First-principles data

C<sub>6</sub>H<sub>7</sub>NO<sub>3</sub> (space group P2<sub>1</sub>/m) by HSE06+D3 -> calculated minimum direct energy gap 4.764 eV